Computed values

We ran PBEsol on r²SCAN geometries on titanium on the molybdenum sublattice at the γus configuration for (112) slip by 1/2[11-1] in cubic molybdenum (Im-3m, #229) (remark: not checked against measurements) and found that its segregation energy (on the site nearest the fault plane, negative if bound) is 0.148 eV and its segregation energy (on the lowest site near the fault, negative if bound) is 0.117 eV.

When a Mg atom occupying an In lattice site (MgIn) in rhombohedral indium gallium zinc oxide (R3m, #160) (ordered host, defect charge +1, defect density 1E20/cm³, carrier scattering of phonons omitted, direction-averaged) is calculated with r²SCAN + T-matrix and Boltzmann transport (remark: this method missed its lab check on dopants that give free carriers; the defect's scattering is probably a little low; the real, disordered material conducts heat much less well), the lattice thermal conductivity at 200 K is 28.6 W/(m K), the lattice thermal conductivity at 400 K is 13.8 W/(m K) and the lattice thermal conductivity at 600 K is 9.30 W/(m K).

We ran RPBE//r²SCAN+rVV10 on the etch step (*O)3SiF + HF(g) → (*O)2SiF2 + *OH (HF breaking the Si-O back bond, with a neighbouring group of the surface as the proton's relay) on amorphous SiO₂ surface with 1.4 free OH/nm² (Si site with initial bond lengths Si-F 1.58 Å and Si-O 1.62, 1.64, 1.66 Å, breaking the 1.62 Å bond, 1.45 nm² cell) (remark: not checked against measurements; one patch of a glass that a learned potential made; one site of one small amorphous model; the surface is metastable, as it has a lower form) and found that its adsorption energy before reaction (negative if bound) is -0.10 eV and its reaction energy (from the separated reactants to the product) is -0.47 eV.

We ran RPBE-D3//r²SCAN+rVV10 on GaMe3 adsorbed on amorphous Al2O3 with 7.2 F per nm² (coverage 0.90 per nm², reacted: split into GaC2H6 (on F) and CH3 (on Al), 1 Ga-C bond opened) (remark: not checked against measurements; one small patch, and a learned potential made the glass; the surface is metastable, as it has a lower form; other products may be lower) and found that its reactive adsorption energy from the gas (negative if exothermic) is -1.01 eV.

We ran optB88-vdW//rev-vdW-DF2 on SiHCl2 adsorbed on Si-terminated tetragonal MoSi2(112) precovered with 4.0 N(CH3)2 per nm² (1.24 nm² surface supercell) (remark: the same calculation in rev-vdW-DF2 missed its lab check on clean surfaces; an adsorbed state may be short-lived) and found that its change in adsorption energy from the clean surface (positive if weaker) is 0.74 eV.

We ran r²SCAN+rVV10 on the reaction Hf-O + H2 → Hf-H + H-O of one molecule with one Hf-O bond in amorphous HfO2 (at one 1.91 Å bond picked for a low product, with the attacked Hf bonded to 6 O, and the leaving O to 2 Hf at an angle of 140° to the bond, with the molecule beside it, before it reacts) (remark: a learned potential made the glass; other bonds change too) and found that its distance from the attacked Hf to the leaving O is 1.91 Å, its distance from the attacked Hf to the molecule's attacking H is 3.66 Å, its distance from the molecule's attacking H to the transferred H is 0.75 Å and its distance from the leaving O to the transferred H is 2.29 Å.

When a t-ZrO₂ (110) slab in vacuum (P42/nmc, 2 cation layers) (Miller indices referred to a 3.6 × 3.6 × 5.2 Å cell, clean surface, symmetry-constrained) is calculated with r²SCAN+rVV10 (remark: not checked against measurements; keeps its phase only while its symmetry is held), the polar displacement of the cations relative to the anions in the film's middle (in-plane magnitude) is 0.143 Å and the polar displacement of the cations relative to the anions in the film's middle (out-of-plane magnitude) is 0.000 Å.

When gaseous Mg(OAc) (name: (acetato)magnesium) is calculated with binary-encounter-Bethe (BEB) theory on Hartree-Fock orbitals with an ωB97M-V threshold (remark: not checked against measurements), the electron-impact ionization rate coefficient (Maxwellian electrons, kT = 2 eV) is 1.1e-15 m³/s, the electron-impact ionization rate coefficient (Maxwellian electrons, kT = 3 eV) is 4.7e-15 m³/s, the electron-impact ionization rate coefficient (Maxwellian electrons, kT = 5 eV) is 1.9e-14 m³/s and the electron-impact ionization rate coefficient (Maxwellian electrons, kT = 10 eV) is 7.5e-14 m³/s.

We ran r²SCAN+rVV10 on a surface Ge atom (bonded to H and 2 Ge, and to C of the adsorbate; 1.4 Å below the adsorbate-free surface's top heavy atom) beside reacted CO2 (inserted into a surface Ge-Si bond) on OH/H-terminated Si₀.₅Ge₀.₅(100) (OH on Si and H on Ge of each dimer, alternating sides along the row) (coverage = 0.82/nm2) (remark: one random arrangement of the alloy; other products may be lower) and found that its bond length Ge-H is 1.53 Å, its shortest bond length Ge-Ge is 2.43 Å, its longest bond length Ge-Ge is 2.44 Å and its bond length Ge-C (to the adsorbate) is 2.00 Å.

When the reaction O-H* + HfCp(NMe2)3 → O-Hf(C5H5)(NMe2)2* + HNMe2 (HfCp(NMe2)3 = (cyclopentadienyl)tris(dimethylamido)hafnium) on amorphous Ta2O5 with 4.7 OH per nm² (1.27 nm² cell, gas at 10 Pa) is calculated with transition-state theory on ωB97M-V//r²SCAN+rVV10 (remark: not checked against measurements; an upper limit; one patch of a glass that a learned potential made; the slab has a lower form), the Arrhenius activation energy of desorption of the gaseous product (250 °C) is 0.91 eV and the log10 of the rate constant of desorption of the gaseous product in s⁻¹ (250 °C) is 10.0.

We ran optB88-vdW//rev-vdW-DF2 on the elementary step CH₂CHC* + * → CHCHC* + H* on Ru(0001) (remark: not checked against measurements) and found that its reaction energy (each species adsorbed separately) is -0.18 eV.

When the reaction BCl3(g) → BCl2* + Cl* (dissociative adsorption; the two halves go to neighbouring atoms of two dimers in one row) at whichever two nearby dimer atoms give the lowest path (bare Si and bare Si) on unpassivated, adsorbate-free Si(001) surface, 2×1 (surface cell area 2.36 nm²) is calculated with rev-vdW-DF2//r²SCAN+rVV10 (remark: not checked against measurements; a state with two lone dangling bonds may have a lower, spin-polarized form), the reaction energy (from the separated reactants to the product) is -1.86 eV.